Task: estimate the HSE06 result for Mo at the W position in tetragonal intermetallic WZnAl2 (I-4m2) (site fraction 1/9).
Answer: DOS near EF (about ±0.4 eV) 0.121 states/eV per atom

Task: estimate the r²SCAN+rVV10 result for a neutral Cu-on-Cr antisite in CrCu7 (Fm-3m) (32-atom cell, Cu-rich).
Answer: defect formation energy 0.00 eV

Q: What does r2SCAN give for Al at the Zn position in hexagonal intermetallic La6CoZn2 (P-62m) (site fraction 1/6)?
A: The DOS near EF (about ±0.4 eV) is 1.140 states/eV per atom.

Task: estimate the r2SCAN result for orthorhombic cesium potassium cadmium fluoride (CsK2CdF5) (Immm).
Answer: incompressibility 40 GPa

Q: What does HISS give for neutral antisite In on the Hf sublattice in monoclinic intermetallic Hf2Zr2Co2In5 (P2/m) (supercell size: 33 atoms)?
A: The DOS near EF (about ±0.4 eV) is 0.318 states/eV per atom.

Q: What does r2SCAN give for tetragonal intermetallic YPt2Cu2(100) surface (I4/mmm) (film thickness 5.6 Å) (remark: doubtful)?
A: The DOS near EF (about ±0.2 eV) is 0.299 states/eV per atom.

Q: What does HSE06 give for hexagonal intermetallic NbPtCu (P-6m2)?
A: The calculated energy gap is 0.00 eV.

Q: What does PBEsol give for the (11-20) surface of InSn (P-6m2) (14.6 Å film) (remark: doubtful: the cells may differ in a second way, such as a distortion that only some of them made, so their differences needn't come from the stated change)?
A: The WF is 4.09 eV.